First-principles data

## Cd$_3$SeTe$_2$ [I$\bar{4}$m2, no. 119], (001)-plane biaxial strain: -0.8%
MACE-MPA-0 (machine-learned potential) results
strain energy: 0.472 meV/atom
avg. in-plane stress (+ = tension): -0.276 GPa

## ordered Si$_{0.5}$Ge$_{0.5}$ [R$\bar{3}$m, no. 166], (0001)-plane biaxial strain: +1.5%
optB88-vdW results
average volume per atom: 22.7 Å3/atom

## InGaAl2O6 (indium gallium aluminum oxide) [R3, rhombohedral], +4.5% [1-100] uniaxial strain
PBE results
strain energy: 15.38 meV/atom
stress along the uniaxial loading direction (positive for tension): 10.43 GPa

## ordered Hf$_{0.5}$Ti$_{0.5}$S$_2$ [P2/m, no. 10], at 4 GPa
HSE06 results
remark: doubtful: the step to a band edge, which was taken from another method's bands, may not hold here
theoretical direct band gap: 0.562 eV

## Ca$_2$TiSnO$_6$ (calcium titanium tin oxide) [P4/mmm, no. 123]
LDA results
lowest Γ-point phonon frequency excluding acoustic modes (imaginary reported as negative): -151.7 cm⁻¹
mean high-frequency relative permittivity: 4.966
direction-averaged n(0): 2.229
optical anisotropy Δn (n$_e$ − n$_o$): -0.027

## K2ClBr [R-3m], -1.5% uniaxial strain along [11-20]
PBE results
lowest Γ-point phonon frequency excluding acoustic modes (imaginary reported as negative): 79.95 cm⁻¹

## GePdPt$_3$Si$_3$ [Pm, no. 6], uniaxial [010] strain of +1%
PBE results
DOS near E$_F$ (about ±0.2 eV): 0.248 states/eV per atom

## Co$_2$FeVO$_6$ (cobalt iron vanadium oxide) [P$\bar{1}$, no. 2]
r2SCAN results
net magnetic moment μ: 0.00 μB per atom

## ordered Sn$_{0.25}$Ge$_{0.75}$ [P$\bar{4}$m2, no. 115], (110)-plane biaxial strain: -1%
PBE results
DOS near E$_F$ (about ±0.2 eV): 0.059 states/eV per atom
strain energy: 1.529 meV/atom
avg. in-plane stress (+ = tension): -0.932 GPa

## N$_2$SiZn [R3m, no. 160], in the ZnGeN$_2$ lattice
PET-MAD-S 1.6 (machine-learned potential) results
remark: without LO-TO splitting
highest Γ-point phonon frequency: 954 cm⁻¹

## Ge2SSe [P4/mmm]
PET-OMat-S (machine-learned potential) results
lowest Γ-point phonon frequency excluding acoustic modes (imaginary reported as negative): -140.4 cm⁻¹

## L21 AgAuZn$_2$, under biaxial strain of +2.4% in the (001) plane, other dimensions fixed
PBE results
lowest Γ-point phonon frequency excluding acoustic modes (imaginary reported as negative): 86.55 cm⁻¹

## Ti$_4$NiP (titanium nickel phosphide) [P4/mcc, no. 124]
revPBE results
remark: doubtful: it includes the strain energy of another functional's geometry
ΔE$_f$: -0.58 eV atom⁻¹

## Ga4Sb3As [Pmm2]
LDA results
average volume per atom: 26.3 Å3/atom

## 24R-SZn, uniaxial [0001] strain of -1%
PBEsol results
CBM effective mass: 0.17 mₑ
measured: unstrained SZn (phase not stated): electron mass = 0.28 m_e (300 K)

## MgCd2ZnSe4 [R3m]
LDA results
remark: doubtful: the cell isn't fully relaxed
theoretical energy gap: 0.80 eV

## bronze-phase O$_2$Ti, uniaxial [010] strain of -1.5%
PBEsol results
strain energy: 2.200 meV/atom
stress along the uniaxial loading direction (positive for tension): -3.664 GPa

## MgCdZn$_2$O$_4$ (magnesium cadmium zinc oxide) [Amm2, no. 38], uniaxial [010] strain of +1.5%
PBE results
reciprocal of the direction-averaged inverse hole effective mass: 0.513 mₑ
strain energy: 0.875 meV/atom
stress along the uniaxial loading direction (positive for tension): 1.460 GPa

## HfO$_2$ (hafnium oxide) [P2$_1$/c, no. 14], in the TiO$_2$ lattice
PBEsol results
theoretical energy gap: 4.60 eV
measured: unstrained HfO2 (phase not stated): band gap = 5.68 eV

## rock salt CdS, (001)-plane biaxial strain: +1.5%
r2SCAN results
theoretical energy gap: 0.59 eV
measured: unstrained CdS (phase not stated): band gap = 2.42 eV (direct, bulk)

## HgTe (mercury telluride) [P3$_2$21, no. 154], (0001)-plane biaxial strain: +2.25%
PBE results
strain energy: 1.358 meV/atom
avg. in-plane stress (+ = tension): 0.381 GPa

## AlGaPSb [R3m, no. 160]
PBEsol results
remark: doubtful
CBM effective mass: 0.28 mₑ

## ClLiPY [R3m, no. 160]
PBE+D3(BJ) results
reciprocal of the direction-averaged inverse hole effective mass: 1.599 mₑ

## HgPb$_3$STe$_3$ [P3m1, no. 156]
PET-OMat-S (machine-learned potential) results
remark: without LO-TO splitting
highest Γ-point phonon frequency: 204 cm⁻¹